1. Pd3NiCo4Fe8 (space group Pmm2): DFT (PBEsol) (remark: doubtful: the cell and its end members may not have kept one structure) mixing energy relative to Fe2CoNi and Fe2CoPd in the Pmma structure 37.96 meV atom⁻¹